When Fe on Hf's site in Cu2HfSe3 (space group C2/m) is calculated with DD-RSH-CAM, the charge-state transition level (1-/2-) referenced to the VBM is 0.96 eV and the charge-state transition level (1-/2-) under the CBM is 0.50 eV.
When Zr on La's site in LaCuS2 (space group P21/c) is calculated with DD-RSH-CAM (remark: further charges may be stable), the charge-state transition level (1+/0) referenced to the VBM is 1.85 eV, the charge-state transition level (1+/0) under the CBM is 0.61 eV, the charge-state transition level (0/1-) referenced to the VBM is 2.35 eV and the charge-state transition level (0/1-) under the CBM is 0.11 eV.
When a niobium-on-lithium antisite in KLi$_{4}$NbO$_{5}$ (space group P$\bar{1}$, triclinic) (site multiplicity 2, Wyckoff letter i, coordinates 0.39, 0.66, 0.11) is calculated with r2SCAN with HSE06 band edges (remark: further charges may be stable), the charge-state transition level (0/1-) referenced to the VBM is 4.62 eV, the charge-state transition level (0/1-) under the CBM is 0.98 eV, the charge-state transition level (1-/2-) referenced to the VBM is 5.18 eV and the charge-state transition level (1-/2-) under the CBM is 0.42 eV.
We ran HSE06 hybrid DFT on a gallium-site vacancy in Ga$_{4}$SbAs$_{3}$ (space group P$\bar{4}$3m, cubic) and found that its charge-state transition level (2-/3-) referenced to the VBM is 0.84 eV and its charge-state transition level (2-/3-) under the CBM is 0.02 eV.
When niobium substituting for hafnium in Hf$_{2}$ON$_{2}$ (space group I4/mmm, tetragonal) is calculated with r2SCAN with HSE06 band edges (remark: further charges may be stable), the charge-state transition level (1+/0) referenced to the VBM is 2.43 eV and the charge-state transition level (1+/0) under the CBM is 0.60 eV.
When tungsten substituting for tantalum in Ba$_{2}$LaTaO$_{6}$ (space group C2/m, monoclinic) is calculated with r2SCAN with HSE06 band edges (remark: further charges may be stable), the charge-state transition level (1+/0) referenced to the VBM is 4.04 eV, the charge-state transition level (1+/0) under the CBM is 1.06 eV, the charge-state transition level (0/1-) referenced to the VBM is 4.46 eV, the charge-state transition level (0/1-) under the CBM is 0.64 eV, the charge-state transition level (1-/2-) referenced to the VBM is 4.74 eV and the charge-state transition level (1-/2-) under the CBM is 0.36 eV.
We ran r2SCAN with HSE06 band edges on a native oxygen interstitial in norsethite BaMg(CO$_{3}$)$_{2}$ (space group R$\bar{3}$c, rhombohedral) (remark: further charges may be stable) and found that its charge-state transition level (0/2-) referenced to the VBM is 2.58 eV and its charge-state transition level (0/2-) under the CBM is 3.70 eV.
We ran HSE06 hybrid DFT on a fluorine–fluorine defect pair (F$_{\mathrm{O}}$–F$_{\mathrm{O}}$) in ZrSiO$_{4}$ (space group I4$_{1}$/amd, tetragonal) (remark: F_O–F_O(0) is lower with its parts further apart; the host may rearrange around F_O–F_O(0)) and found that its charge-state transition level (2+/0) referenced to the VBM is 4.92 eV and its charge-state transition level (2+/0) under the CBM is 1.55 eV.